Simulation summary

According to DFT-r2SCAN, ε-Au3In has a resistivity ρ at 300 K of 11 micro-ohm cm. According to DFT-r2SCAN, Ni3Zn5 in Cmmm has a resistivity ρ at 300 K of 10 micro-ohm cm. According to DFT-PBEsol, Hf3ZnC2 in P-3m1 has a resistivity ρ at 300 K of 22 micro-ohm cm. In experiments on TiAl3 (phase not stated), the resistivity is 16.5 μΩ cm (fused sample). At the DFT-r2SCAN level, L12 TiAl3 in Pm-3m shows a resistivity ρ at 300 K of 11 micro-ohm cm. According to DFT-PBEsol, MoReB in Fmmm has a resistivity ρ at 300 K of 21 micro-ohm cm. According to DFT-r2SCAN, Li2IrCu in P-6m2 has a resistivity ρ at 300 K of 11 micro-ohm cm. At the DFT-r2SCAN level, beta1-PdZn shows a resistivity ρ at 300 K of 4 micro-ohm cm. At the DFT-PBEsol level, Zr7Zn in P-6m2 shows a resistivity ρ at 300 K of 133 micro-ohm cm.